DFT results

Calculations on LaAg4Si2 in P2/m with r²SCAN yield a unit cell dimension a of 4.306 angstrom, a unit-cell parameter b of 4.308 angstrom, a unit cell dimension c of 7.518 angstrom, a calculated density of 7.785 g/cm³, an average nearest-neighbor distance of 2.617 angstrom and a mean Ag–neighbor distance (2 nearest neighbors) of 2.585 angstrom.

Calculations on a (001)-oriented surface of titanium vanadium germanide (TiVGe) in Pnma (16.0 Å film) with OFR2 (remark: doubtful: it includes the strain energy of another functional's geometry) yield a surface energy σ of 2.46 J m-2.

Calculations on the point defect Ca(i)^{0} in rubidium calcium cadmium fluoride (Rb2CaCdF6) in Fm-3m (40-atom cell, from the pure elements) with LDA yield a defect formation enthalpy ΔHf of 2.97 eV.

Calculations on a slab model of the (11-20) surface of Mn2FeCo intermetallic (about 7 Å thick, with Ni for the outermost Mn) with HSE06 yield a mean density of states in a window of roughly ±0.2 eV centred on EF of 0.332 states/eV per atom, a DOS spin polarization near EF of -17.70 % and a largest single-site spin moment (m_max) of 4.048 μ_B.